Computed values

| formula | space group | case | theory | remark | surface energy γ [J m⁻²] |
|---|---|---|---|---|---|
| As1 K1 Zn1(11-22) surface | P-6m2, #187 | - | r2SCAN+rVV10 | - | 0.57 |
| Sn1 Te4 Y2(100) surface | C2/m, #12 | - | r2SCAN+rVV10 | may be polar | 0.53 |
| C1 Nb1 V1(01-11) surface | P3m1, #156 | - | r2SCAN | - | 2.43 |
| Al2 Ca1 P2(20-21) surface | P6_3/mmc, #194 | - | r2SCAN | may be polar | 0.98 |
| Fe2MoAl | Fm-3m | (110) surface | r2SCAN | - | 2.27 |
| Al2 Ga1 N3(313) surface | Cm, #8 | - | r2SCAN | - | 2.32 |
| Ir1 La5 S4(100) surface | I4/m, #87 | - | r2SCAN | - | 0.81 |
| wurtzite InSb | P63mc | (11-20) surface | r2SCAN+rVV10 | - | 0.49 |